Computed values

Within PBE, InGaAl2Sb4 in P1 (P1 order with 58% unlike pairs) (remark: doubtful: it includes the strain energy of another functional's geometry) is found to have a relative energy vs. the Cm ordering with 46% heteroatomic pairs of -1.169 meV/atom.